Task: estimate the hybrid DFT (HSE06) result for Mg2HgSSe2 (Cmc2_1, orthorhombic) (on the lattice of Cd2HgSSe2).
Answer: theoretical band gap 2.27 eV